Calculated properties

Task: estimate the PET-OMAD-S (machine-learned potential) result for Cd3MgSeTe3 (R3m, No. 160).
Answer: elastic tensor component C44 11.66 GPa, Hill-averaged Poisson ratio 0.353, polycrystalline longitudinal sound velocity 3.339 km/s, transverse sound velocity vt of the polycrystalline aggregate 1.593 km/s and Debye temperature (elastic) 167.4 K

Task: estimate the GGA-PBEsol result for K2CaSnGeS4 (Cm, No. 8).
Answer: electron effective mass 0.42 m0

Task: estimate the HSE result for Zr4W (P-1, No. 2).
Answer: density of states within about 0.4 eV of the Fermi energy 0.924 states/eV per atom

Task: estimate the WC result for CaPd2Au4 (I4/mmm, No. 139).
Answer: density of states within about 0.2 eV of the Fermi energy 0.370 states/eV per atom

Q: What does DFT-LDA give for Pb5Si3 (Amm2, No. 38)?
A: The V/N is 30 Å3/atom.

Task: estimate the r²SCAN result for CsRbLi3I5 (Cm, No. 8).
Answer: V/N 38 Å3/atom

Q: What does PBEsol+SOC give for Heusler NbCo2Al (Fm-3m, No. 225) (applied [001]–[110] shear of +3%)?
A: The magnetic moment per atom is 0.5 μ_B/atom.
Experiment gives unstrained NbCo2Al (L2_1, Fm-3m) a saturation moment per atom of 0.338 μB.

Q: What does GGA-PBEsol give for Ba2IrZnO6 (Fm-3m, No. 225) (remark: not the ground state)?
A: The V/N is 13 Å3/atom.

Task: estimate the r²SCAN result for SrZnC2O6 (R-3, No. 148).
Answer: V/N 12 Å3/atom

Task: estimate the MACE-MPA-0+D3(BJ) (machine-learned potential) result for Ba4Tl3InBi4 (Cm).
Answer: ΔEf -0.6 eV per atom

Q: What does r²SCAN give for LaScInN3 (Imm2)?
A: The lowest zone-center optical phonon frequency (negative if imaginary) is 97.07 cm^-1.

Q: What does HSE give for ScZrV2Bi2 (I4mm, No. 107)?
A: The lowest zone-center optical phonon frequency (negative if imaginary) is 68.30 cm^-1.

Task: estimate the PBEsol+D3(BJ)-ATM result for Mg4TeSe3 (Pm-3m) (-1% biaxial strain in the (111) plane) (remark: without LO-TO splitting).
Answer: highest phonon wavenumber at q = 0 (without LO–TO splitting) 303 cm^-1

Q: What does DFT-LDA give for V3Pd6Zn2Cd (Cmmm)?
A: The density of states within about 0.4 eV of the Fermi energy is 0.714 states/eV per atom.

Q: What does PET-OMAD-S (machine-learned potential) give for Nb4Ti3Mo2 (P-3m1, No. 164)?
A: The G_VRH is 31.80 GPa, the E_VRH is 89.10 GPa, the elastic tensor component C11 is 189.2 GPa, the elastic tensor component C12 is 127.5 GPa, the elastic tensor component C13 is 131.6 GPa and the elastic tensor component C33 is 191.7 GPa.

Q: What does r²SCAN give for Zr2Co (I4/mmm, No. 139) (fixed Ti2Co cell) (remark: without LO-TO splitting)?
A: The highest phonon wavenumber at q = 0 (without LO–TO splitting) is 296 cm^-1.